{"compound": "Tm3PmLi4Se8", "space_group": "R-3m", "method": "r²SCAN", "electron density of states mass [m_e]": 0.94, "effective density of conduction states at 300 K [per cm³]": 2.3e+19, "distance to the next conduction band [eV]": 0.00, "hole mass [m_e]": 0.78, "hole density of states mass [m_e]": 2.2, "effective density of valence states at 300 K [per cm³]": 8.2e+19}